Computed values

Formula, Space group, Functional, Result
Cu2MoSe4, P-42c, r2SCAN+rVV10, density 5.40 g/cm³; cohesive energy 3.97 eV/atom
Na3CuC4, R32, r2SCAN, density 2.18 g/cm³; energy above competing phases 249 meV/atom; cohesive energy 4.45 eV/atom